First-principles data

compound & space group & theory & ΔEf [eV/atom] \\
\hline
Hg4S2Te3Zn & R3m & hybrid DFT (HSE06) & -0.30 \\